Formula; Space group; System; Method; Remark; Result
carborundum (SiC); #186; O_i at the Si-terminated core of the 30° Shockley partial of a basal-plane dislocation, 4H polytype, Burgers vector 1/3⟨1-100⟩, line along ⟨11-20⟩, glide plane (0001), core structure: glide set, with its core atoms paired along the line, one defect per 12.3 Å of line; r2SCAN; this method missed its lab check in Si; binding energy to the dislocation in charge state 0 (positive = attractive) 2.71 eV
elemental silicon (Si); #227; Ta_i at the Frank partial (vacancy type), Burgers vector 1/3⟨111⟩, line along ⟨110⟩, fault plane (111), core structure: 5/7 ring, with every atom fourfold, one defect per 15.4 Å of line; r2SCAN; this method missed its lab check; "binding energy to the dislocation in charge state 0 (positive = attractive) 1.63 eV; binding energy to the dislocation in charge state +1 (positive = attractive) 1.62 eV; binding energy to the dislocation in charge state -1 (positive = attractive) 1.77 eV"
gallium(III) antimonide (GaSb); #216; Zn interstitial at the Sb-core 30° Shockley partial dislocation, Burgers vector 1/6⟨112⟩, line along ⟨110⟩, glide plane (111), core structure: glide set, with its core atoms paired along the line, one defect per 17.3 Å of line; r2SCAN; this method missed its lab check in Si; binding energy to the dislocation in charge state 0 (positive = attractive) 1.11 eV
GaAs; F-43m; interstitial Li at the Ga core of the 90° Shockley partial, Burgers vector 1/6⟨112⟩, line along ⟨110⟩, glide plane (111), core structure: glide set, with the double-period reconstruction, one defect per 16.0 Å of line; dielectric-dependent r²SCAN hybrid on r²SCAN geometries; "the same calculation in r2SCAN missed its lab check in Si; includes the potential of a charged line, which depends on the cell"; binding energy to the dislocation in charge state +1 (positive = attractive) 0.61 eV
aluminium arsenide (AlAs); #216; Al-site B in the core of the 30° Al-core Shockley partial, Burgers vector 1/6⟨112⟩, line along ⟨110⟩, glide plane (111), core structure: glide set, with its core atoms paired along the line, one defect per 16.1 Å of line; r2SCAN; this method missed its lab check in Si; "defect–dislocation binding energy at E_F = E_V + 0.69 eV, positive for attraction 0.75 eV; defect–dislocation binding energy at E_F = E_V + 1.4 eV, positive for attraction 0.74 eV"